r2SCAN meta-GGA run on aluminum substituted for germanium or silicon at the interface of Ge grown on Si(111), 1.95×10¹⁴ per cm² finished: energy for Ge-site substitution in the second atomic layer of Ge with respect to the main interfacial site = 0.00 eV, energy on the substitutional site in the interior of Ge relative to the main interface site = -0.07 eV
r2SCAN+rVV10 with HSE06 band edges run on WSe₂(0001) [P6₃/mmc]/CuBS₂(110) [I4̄2d] finished: valence-band offset (film minus the substrate) = 1.06 eV, conduction-band offset (film minus the substrate) = -0.26 eV
r2SCAN+rVV10 with HSE06 band edges run on CdO(100) [Fm3̄m]/WSe₂(0001) [P6₃/mmc] finished: valence-band offset (film minus the substrate) = -0.46 eV, conduction-band offset (film minus the substrate) = -1.00 eV
r2SCAN+rVV10 run on PdCu₃(111) [Pm3̄m]/Al(111) [Fm3̄m] interface finished: interface separation energy = 3.23 J m-2, shortest nearest-neighbor distance across the interface = 2.38 Å, work function difference (film minus the substrate) = 0.83 eV